Computed values

gaseous SiH2(iBu), name: dihydrido(isobutyl)silicon; ωB97X-D3(BJ); Si(center)–H(ligand) distance: 1.492 Å; Si(center)–C(ligand) distance: 1.881 Å; bond angle ∠(C–Si–H): 111 deg; H–Si–H valence angle: 109 deg
the transition state of the gas-phase silylation SiH2Cl2 + SiH4 → SiH3SiHCl2 + H2, singlet path; ωB97X-D3(BJ); Si-H distance (shorter breaking bond): 1.64 Å; Si-H Mayer bond order (shorter breaking bond): 0.55; Si-H distance (longer breaking bond): 1.81 Å; Si-H Mayer bond order (longer breaking bond): 0.30; incipient Si–Si bond length: 2.58 Å; Mayer BO (Si-Si, forming): 0.53
third transition state in the aqueous oxidation of the Si-H bond of Si(SiH3)2(OH)-H (a cluster model of silicon) by peracetic acid, 3 further explicit waters, etchant at 1 mol/L, multistep oxidation; at this point: H-O forms, Si-H breaks, O-O breaks and 3 H transfers; B3LYP-D4/C-PCM; d(Si–H) for the bond to the leaving group: 1.591 Å; imaginary frequency magnitude: 587 cm⁻¹
formation of PtH(SiH3)(CH3)2(CO)2 from Pt(CH3)2(CO)2 and SiH4 by gas-phase oxidative addition; ωB97X-D3(BJ); r_Si–H (broken bond, product geometry): 2.69 Å; product Mayer bond order for the broken silicon–hydrogen bond: 0.09; product Pt-Si bond length (bond formed by the reaction): 2.35 Å; Mayer bond order between the newly bonded Pt and Si atoms in the product: 0.81; product Pt-H bond length (bond formed by the reaction): 1.63 Å; Mayer bond order between the newly bonded Pt and H atoms in the product: 0.72
first transition state in the aqueous oxidation of the Si-H bond of Si(OSiH3)3-H (a cluster model of silicon's native oxide) by peracetic acid, 3 further explicit waters, etchant at 1 mol/L, multistep oxidation; at this point: Si-O forms and H transfer; B3LYP-D4/C-PCM; d(Si–H) for the bond to the leaving group: 1.474 Å; imaginary frequency magnitude: 242 cm⁻¹; length of the partially formed Si-O bond: 2.024 Å; angle between the forming bond and the leaving-group bond: 75 deg
gas-phase protolysis SiH3N(CH3)2 + CH3OH → SiH2(N(CH3)2)(OCH3) + H2; ωB97X-D3(BJ); first reactant's reacting Si–H bond length: 1.49 Å; Mayer bond order (MBO) of the reactive Si–H bond in the first reactant: 0.95; first reactant's Hirshfeld charge on silicon: 0.34 e; R_H–O (reacting bond in reactant 2): 0.96 Å; Mayer's bond order for the reacting hydrogen-oxygen bond in the second-listed reactant: 0.98
the second transition state in the aqueous oxidation of the Si-H bond of Si(OSiH3)3-H (a cluster model of silicon's native oxide) by H2O2 with HF, 3 further explicit waters, etchant at 1 mol/L, its parts already together, multistep oxidation; at this point: H-O forms, Si-H breaks, O-O breaks and H transfer; B3LYP-D4/C-PCM; d(Si–H) for the bond to the leaving group: 1.589 Å; imaginary frequency magnitude: 670 cm⁻¹
the second transition state in the aqueous oxidation of the Si-H bond of Si(SiH3)3-H (a cluster model of silicon) by ClO⁻, 3 further explicit waters, etchant at 1 mol/L, multistep oxidation; at this point: H-O forms, Si-H breaks and O-Cl breaks; B3LYP-D4/C-PCM; d(Si–H) for the bond to the leaving group: 1.570 Å; imaginary frequency magnitude: 465 cm⁻¹
intermediate in the aqueous oxidation of the Si-H bond of Si(OSiH3)3-H (a cluster model of silicon's native oxide) by H2O2, 3 further explicit waters, etchant at 1 mol/L, multistep oxidation; at this point: adduct; B3LYP-D4/C-PCM; d(Si–H) for the bond to the leaving group: 1.486 Å
gas-phase formation of SiH2(CH3)2 and AlH2(CH3) from SiH(CH3)3 and AlH3 via ligand exchange; ωB97X-D3(BJ); length of the newly formed Si–H bond in the first product: 1.49 Å; Mayer bond index for the Si-H bond formed in the first product: 0.95; partial atomic charge (Hirshfeld) on Si in product 1: 0.34 e; new Al–C bond length in the second product: 1.95 Å; Al–C Mayer bond order in the second product (new bond): 1.07; Hirshfeld (stockholder) charge on the second product's Al atom: 0.52 e
transition state for the gas-phase ligand-exchange reaction SiH(CH3)3 + SiH2Cl2 → SiCl(CH3)3 + SiH3Cl, singlet path; ωB97X-D3(BJ); r_Si–H (forming bond): 1.53 Å; forming-bond Si-H Mayer BO: 0.58
gas-phase ligand exchange Si(CH3)3(N(CH3)2) + AlH3 → SiH(CH3)3 + AlH2(N(CH3)2); ωB97X-D3(BJ); length of the newly formed Si–H bond in the first product: 1.49 Å; Mayer bond index for the Si-H bond formed in the first product: 0.94; partial atomic charge (Hirshfeld) on Si in product 1: 0.36 e; new Al–N bond length in the second product: 1.77 Å; Al–N Mayer bond order in the second product (new bond): 1.20; Hirshfeld (stockholder) charge on the second product's Al atom: 0.49 e